Simulation summary

Task: estimate the r2SCAN+rVV10 result for Lu₂IrIn [Fm3̄m] (remark: with most of the surface rearranged).
Answer: weighted surface energy of the Wulff shape 1.29 J/m^2, flatness of the equilibrium crystal shape 1, elongation of the Wulff polyhedron 1, sphericity (Wulff construction) 0.98 and E_f of a 5 nm nanoparticle -0.479 eV/atom

Q: What does r2SCAN+rVV10 give for RbK2TbV2O8 [P-3m1]?
A: The formation energy per atom is -2.85 eV/atom.